- orthorhombic Si$_{2}$Ti (Cmcm), vacancy-assisted Ta migration, on the Ti site, paired with a V_Ti, axes a < c < b: r2SCAN meta-GGA tantalum Bader net charge in the minimum-energy state 0.98 e, magnetic moment of Ta in the lowest-energy state 0 Bohr magnetons, relaxation volume in the lowest-energy state -3.8 Å^3, closest Ta-Si contact in the lowest-energy structure 2.59 Å, closest Ta-Ti contact in the lowest-energy structure 3.33 Å
- gaseous V(NtBu)F3, name: (tert-butylimido)trifluorovanadium: PBE0-D3(BJ)//ωB97X-D3(BJ) (remark: not checked against measurements; the double hybrid and the other functionals disagree; the ion is at best metastable) first adiabatic ionization energy 9.77 eV